Simulation summary

According to LAK with a full core hole on r2SCAN geometries, an O atom (of a hydroxyl; neighbours Ga at 1.84 Å (which has 4 O), In at 2.12 Å (5 O); H at 1.042 Å; 1.04 Å from the defect) at interstitial H (charge +1; as a hydroxyl; nearest metals Ga at 2.3 Å, In at 2.7 Å, In at 2.8 Å, Ga at 2.8 Å and In at 3.0 Å) in amorphous form of InGaZnO₄ (broadened by 1 eV, energy scale aligned to the experimental peak of ZnO) (remark: such values missed their lab check; a learned potential made the glass) has a photon energy at which the O K-edge absorption cross section first reaches 0.25 Mb of 533.17 eV, an E_centroid (O K-edge XAS, 528–548 eV) of 539.63 eV, a location of the 1st of 2 maxima in the O K-edge absorption cross-section of 535.4 eV and an energy of the 2nd of 2 peaks in the O K-edge XANES of 540.4 eV.